DFT results

HSE06 predicts that a F_i-Ti_Hf pair in monoclinic hafnium dioxide (space group P21/c) (charge -2, spin 1/2, about C1 symmetry, nucleus: Hf with 7 O at 2.06 to 2.24 Å, 3.37 Å from the atom with the most spin) (remark: hardly checked against measurements for such a metal; the isotropic part lacks core polarization) has a ¹⁷⁷Hf HFC principal value A_ii (lowest in magnitude) of 6.06 MHz, an intermediate-magnitude principal value of the ¹⁷⁷Hf hyperfine tensor of 6.56 MHz and a largest-magnitude principal value of the ¹⁷⁷Hf hyperfine tensor of 6.73 MHz.
HSE06 gives an Y_Hf-Al_Hf pair in hafnium zirconate (space group Pc) (polar orthorhombic phase, Hf and Zr in alternate (001) planes, charge -1, spin 1/2, about C1 symmetry, nucleus: Hf with 7 O at 2.06 to 2.22 Å, 3.63 Å from the atom with the most spin) (remark: this charge is never the stable one; the isotropic part lacks core polarization) a ¹⁷⁷Hf HFC principal value A_ii (lowest in magnitude) of -7.52 MHz, an intermediate-magnitude principal value of the ¹⁷⁷Hf hyperfine tensor of -8.26 MHz and a largest-magnitude principal value of the ¹⁷⁷Hf hyperfine tensor of -8.46 MHz.